{"compound": "Sn4TeSSe6", "space_group": "Cm", "method": "LDA", "E_mix (ref. Sn2SSe3 and Sn2TeSe3, both C2/m) [meV per atom]": 9.044}